DFT results

crystal, space group, theory, remark, E_f [eV/atom], experiment
MgIn2TiO6, R3, GGA-PBEsol, -, -2.29, -
WNi2Al, P4/mmm, r²SCAN+rVV10, -, -0.26, -
Sn3Ge2CPb2, "R3m, No. 160", PET-MAD-S 1.6 (machine-learned potential), -, 0.48, -
Ca2InGaN2, "P4mm, No. 99", vdW-DF3-opt1, -, -0.82, -
SrPt3Zn2, P6/mmm, r²SCAN, -, -0.83, -
RuMoSi4C6, "P3m1, No. 156", PET-OMat-S (machine-learned potential), -, 0.12, -
VPd2Cu, P4/mmm, HSE, doubtful: it includes the strain energy of another functional's geometry, -0.24, -
ErPdSn, "P-62m, No. 189", MS1, doubtful: it includes the strain energy of another functional's geometry, -1.14, -
BeZnI4, "I222, No. 23", LAK, doubtful: it includes the strain energy of another functional's geometry, -0.84, -
Ga3Al2P4Sb, "R3m, No. 160", PBEsol+D3(BJ), doubtful: it includes the strain energy of another functional's geometry, -0.31, -
CoPt2Si6, "P-3m1, No. 164", HSE, doubtful: it includes the strain energy of another functional's geometry, -0.46, -
Sc4SbS4, "I4/m, No. 87", TM, -, -1.75, -
Ta2CO, "P4/mmm, No. 123", RPA@PBEsol, doubtful: it includes the strain energy of another functional's geometry, -0.90, -
Sc2NiGa, P4/mmm, HSE, -, -0.61, -
Hf2Pd3Pt3, "Fmmm, No. 69", MS-PBEl, -, -1.07, -
MgZn5Se6, "Pmm2, No. 25", GGA-PBEsol, -, -0.75, -
CrFeSe2, "P-4m2, No. 115", rVV10, not the ground state, -0.22, -
Mg3HgZn4Se8, P3m1, GGA-PBEsol, -, -0.79, -
V2CN, "P-6m2, No. 187", r²SCAN, -, -0.88, -
Er4PSb3, "Cmmm, No. 65", PET-OMat-S (machine-learned potential), -, -1.18, -
HfMnCuRh, F-43m, r²SCAN, -, -0.41, -
Sn2AlTaO6, "R-3, No. 148", HSE, -, -2.11, -
rock-salt lanthanum nitride, "Fm-3m, No. 225", r²SCAN, -, -1.59, formation enthalpy = -303 kJ/mol (298 K)
Li2InBS4, "I-4, No. 82", GGA-PBEsol, -, -0.88, -